{"compound": "Zr2Ti3NbN6 (zirconium titanium niobium nitride)", "space_group": "Pm", "method": "r2SCAN", "average DOS within approximately ±0.4 eV of the Fermi level [states/eV per atom]": 0.387}
{"compound": "Ni-Al compound NiAl4", "space_group": "I4/mmm", "method": "PBEsol", "V/N [Å³ per atom]": 14.5}